{"formula": "PrMo2Si2C", "sg": "P4/mmm", "xc": "r²SCAN", "reflectance at 589 nm [%]": 52.46, "refractive index at 589 nm": 3.140, "extinction coefficient at 589 nm": 3.046, "refractive index at 193 nm": 1.849, "extinction coefficient at 193 nm": 2.261}
{"formula": "Ni₃Co₃GeSi₅", "sg": "Pmm2, no. 25", "xc": "TASK", "net magnetic moment μ [μB per atom]": 0.13}